DFT results

| crystal | symmetry | theory | result |
|---|---|---|---|
| RbBrF6 | R-3m | HSE06 | density 3.340 g/cm³; mean distance to the nearest neighbour 2.010 Å; lattice constant a 7.863 Å; lattice constant c 7.782 Å; mean distance from the Rb site to its 12 nearest neighbours 3.106 Å |
| Cu₂InBTe₂Se₂ | No. 1 | HSE06 | density 5.927 g/cm³; mean distance to the nearest neighbour 2.299 Å; lattice constant a 5.751 Å; lattice constant b 5.763 Å; lattice constant c 6.887 Å; mean distance from Se to its nearest neighbour 2.083 Å |
| Cr₄Zn | No. 87 | r2SCAN | density 7.729 g/cm³; mean distance to the nearest neighbour 2.430 Å; lattice constant a 6.401 Å; lattice constant c 2.867 Å; mean distance from the Zn site to its 14 nearest neighbours 2.664 Å |
| Au2Cd3 | R-3m | r2SCAN | density 12.54 g/cm³; mean distance to the nearest neighbour 2.921 Å; lattice constant a 3.063 Å; mean distance from the Cd site to its 12 nearest neighbours 3.031 Å |
| Be₃Zn₃S₅Se | No. 156 | r2SCAN | density 3.661 g/cm³; mean distance to the nearest neighbour 2.200 Å; lattice constant a 3.657 Å; lattice constant c 18.11 Å; mean distance from the Be site to its 4 nearest neighbours 2.190 Å |
| YInCu₂O₄ | No. 10 | r2SCAN | density 5.617 g/cm³; mean distance to the nearest neighbour 1.924 Å; mean distance from Y to its 6 nearest neighbours 2.271 Å; mean distance from In to its 6 nearest neighbours 2.206 Å |
| ordered ZnSn₀.₅Si₀.₅As₂ | No. 82 | r2SCAN | density 5.137 g/cm³; mean distance to the nearest neighbour 2.426 Å; lattice constant a 5.732 Å; lattice constant c 11.36 Å; mean distance from the As site to its first shell of neighbours 2.374 Å |
| BaZnAg₃ | No. 107 | r2SCAN | density 7.301 g/cm³; mean distance to the nearest neighbour 2.808 Å; lattice constant a 4.763 Å; lattice constant c 10.55 Å; mean distance from the Ag site to its first shell of neighbours 2.749 Å |